Simulation summary

orthorhombic RuIrGe₂ (space group Pmc2₁, orthorhombic) by r²SCAN -> interband contribution to ε2 at 0.5 eV 7.9, interband contribution to ε2 at 0.75 eV 17, interband contribution to ε2 at 1 eV 22, interband contribution to ε2 at 1.25 eV 18, interband contribution to ε2 at 1.5 eV 14, interband contribution to ε2 at 2 eV 15